First-principles data

When beta-nickel(II) hydroxide is calculated with r²SCAN, the density is 4.01 g/cc, the energy relative to competing phases is 5 meV/atom and the crystal binding energy relative to isolated atoms is 4.10 eV per atom. In the lab, it shows a density of 3.946 g/cm³ (β).
When Zn$_{2}$Ba$_{2}$Sb$_{3}$As [No. 107] is calculated with r2SCAN+rVV10, the density is 6.19 g/cc, the crystal binding energy relative to isolated atoms is 3.20 eV per atom and the electronic density of states at the Fermi level N(E$_{F}$) is 0.107 per eV per atom.
We ran r2SCAN+rVV10 on V$_{2}$Nb$_{2}$O$_{7}$F$_{5}$ [No. 8] and found that its density is 2.96 g/cc, its energy relative to competing phases is 126 meV/atom and its crystal binding energy relative to isolated atoms is 5.84 eV per atom.
We ran r2SCAN+rVV10 on Pb(OH)2 [Cmc21] and found that its density is 6.83 g/cc and its crystal binding energy relative to isolated atoms is 3.81 eV per atom. Measurements on Pb(OH)2 (phase not stated) find a density of 5.69 g/cm³.
We ran GGA-PBEsol on cobalt monoboride (CoB) [No. 62] and found that its density is 7.70 g/cc and its electronic density of states at the Fermi level N(E$_{F}$) is 0.10 per eV per atom. Experimentally, it has a density of 7.25 g/cm³ (291 K).
When MoVF$_{5}$ [No. 15] is calculated with r2SCAN+U, the density is 3.31 g/cc and the energy relative to competing phases is 141 meV/atom.
When CaTaN2 [R-3m] is calculated with r²SCAN, the density is 8.61 g/cc, the energy relative to competing phases is 14 meV/atom and the electronic density of states at the Fermi level N(E$_{F}$) is 0.31 per eV per atom.
We ran r²SCAN on PbAuPt [No. 63] and found that its density is 16.14 g/cc, its crystal binding energy relative to isolated atoms is 4.10 eV per atom and its electronic density of states at the Fermi level N(E$_{F}$) is 0.40 per eV per atom.
When lead(II) iodide (PbI$_{2}$) [No. 189] is calculated with GGA-PBE, the density is 6.82 g/cc, the energy relative to competing phases is 144 meV/atom and the crystal binding energy relative to isolated atoms is 2.38 eV per atom. Measurements on PbI2 (P-3m1) find a cohesive energy of 139.7 kcal/mol. Measurements on PbI2 (hexagonal, P-3m1) find a density of 6160 kg/m³ (298 K).
When MgK$_{2}$SbI [No. 194] is calculated with optB86b-vdW, the density is 3.11 g/cc and the energy relative to competing phases is 79 meV/atom.
We ran r²SCAN on mercury (Hg) [No. 194] and found that its density is 11.87 g/cc, its energy relative to competing phases is -3 meV/atom, its crystal binding energy relative to isolated atoms is 0.47 eV per atom and its electronic density of states at the Fermi level N(E$_{F}$) is 0.041 per eV per atom. Measurements on Hg (solid, R-3m) find a density of 14.26 g/cm³ (single crystal, 227 K) and a cohesive energy of 65 kJ/mol, or 0.674 eV per atom.
We ran GGA-PBE on Sc2MnCo3 [R-3m] and found that its density is 6.46 g/cc, its energy relative to competing phases is -18 meV/atom, its crystal binding energy relative to isolated atoms is 4.85 eV per atom and its electronic density of states at the Fermi level N(E$_{F}$) is 1.02 per eV per atom.
When Ti$_{2}$Ni$_{7}$O$_{11}$ [No. 2] is calculated with r2SCAN+U, the density is 5.73 g/cc and the energy relative to competing phases is 50 meV/atom.
When Mn2PtAl2 [C2/m] is calculated with r2SCAN+rVV10, the density is 8.49 g/cc, the energy relative to competing phases is 87 meV/atom, the crystal binding energy relative to isolated atoms is 4.64 eV per atom and the electronic density of states at the Fermi level N(E$_{F}$) is 0.40 per eV per atom.
We ran GGA-PBE on FeMnKF$_{6}$ [No. 216] and found that its density is 3.27 g/cc, its energy relative to competing phases is -15 meV/atom and its crystal binding energy relative to isolated atoms is 4.29 eV per atom.
We ran r²SCAN on Pt$_{5}$Sc$_{2}$NpLu$_{2}$ [No. 63] and found that its density is 13.52 g/cc and its crystal binding energy relative to isolated atoms is 6.20 eV per atom.